DFT results

- amorphous In-Ga-Zn oxide (In:Ga:Zn = 1:4:1), Ga atom (bonded to 4 O; 2.93 Å from the defect) at interstitial H (charge -1; as H on metal; nearest metals Zn at 1.7 Å, In at 1.8 Å, Ga at 2.8 Å, Ga at 2.9 Å and Ga at 3.4 Å): HSE06 on r2SCAN geometries (remark: such values missed their lab check; a learned potential made the glass; usually not the lowest form at this charge; the sign means little, as η is near 1) C_Q(⁷¹Ga) 18.1 MHz
- amorphous Ga-Zn oxide (Ga:Zn = 5:1), Ga atom (bonded to 5 O at 1.92 to 1.97 Å), defect-free, quenched sample 3: HSE06 on r2SCAN geometries (remark: such values missed their lab check; a learned potential made the glass) C_Q(⁷¹Ga) 14.1 MHz
- amorphous form of Ga2O3, Ga atom (bonded to 4 O at 1.82 to 1.87 Å), pristine, quenched model 7: HSE06 on r2SCAN geometries (remark: such values missed their lab check; a learned potential made the glass) C_Q(⁷¹Ga) -14.9 MHz
- a-InGaZnO (In:Ga:Zn = 1:1:2), Ga atom (bonded to 4 O; 2.67 Å from the defect) at an O vacancy holding one H (charge +1; as H on metal; the missing O was bonded to 1 Ga and 3 Zn; nearest metals Zn at 1.8 Å, Zn at 1.8 Å, Zn at 2.2 Å, Ga at 2.7 Å and Zn at 3.3 Å): LAK on r2SCAN geometries (remark: such values missed their lab check; a learned potential made the glass) C_Q(⁷¹Ga) -24.3 MHz
- amorphous In-Ga oxide (In:Ga = 1:5), Ga atom (bonded to 4 O; 3.19 Å from the defect) at an O vacancy holding one H (charge -1; as H on metal; the missing O was bonded to 4 Ga; nearest metals Ga at 1.4 Å, Ga at 1.8 Å, Ga at 2.3 Å, Ga at 2.5 Å and Ga at 3.3 Å): r²SCAN (remark: such values missed their lab check; a learned potential made the glass; it may ionize in a larger cell; metals trap two of the electrons, and in HSE06 such forms are almost never as stable as charge +1) C_Q(⁷¹Ga) 20.7 MHz, EFG tensor asymmetry 0.19
- amorphous In-Ga-Zn oxide (In:Ga:Zn = 2:3:1), Ga atom (bonded to 4 O; 3.28 Å from the defect) at an O vacancy holding one H (charge +1; as H on metal; the missing O was bonded to 2 Ga and 1 Zn; nearest metals Ga at 1.7 Å, Zn at 2.2 Å, Ga at 2.2 Å, Zn at 2.8 Å and Ga at 3.2 Å): LAK on r2SCAN geometries (remark: such values missed their lab check; a learned potential made the glass; includes a lasting rearrangement of the glass) C_Q(⁷¹Ga) 19.8 MHz
- amorphous Ga-Zn mixed oxide with a molar Ga-to-Zn ratio of 1:1, Ga atom (bonded to 4 O; 3.11 Å from the defect) at an O vacancy (charge +2; the missing O was bonded to 2 Ga and 1 Zn; nearest metals Zn at 2.5 Å, Ga at 2.9 Å, Ga at 2.9 Å, Zn at 2.9 Å and Ga at 3.1 Å): HSE06 on r2SCAN geometries (remark: such values missed their lab check; a learned potential made the glass; includes a lasting rearrangement of the glass) C_Q(⁷¹Ga) 15.7 MHz
- amorphous Ga-Zn oxide (Ga:Zn = 2:1), Ga atom (bonded to 4 O; 3.26 Å from the defect) at an O vacancy holding one H (charge -1; as H on metal; the missing O was bonded to 2 Ga and 1 Zn; nearest metals Ga at 1.8 Å, Ga at 1.9 Å, Ga at 3.1 Å, Ga at 3.1 Å and Zn at 3.3 Å): HSE06 on r2SCAN geometries (remark: such values missed their lab check; a learned potential made the glass; metals trap two of the electrons; the sign means little, as η is near 1) C_Q(⁷¹Ga) 11.1 MHz